Sc4TiAl5 (space group P4/mmm)
functional: r2SCAN
log moment slope with log volume: 2.43
hydrostatic bulk modulus: 84.7 GPa

ErCoSn (space group Pnma)
functional: r2SCAN
remark: 4f moments left out
log moment slope with log volume: 1.31
hydrostatic bulk modulus: 78.6 GPa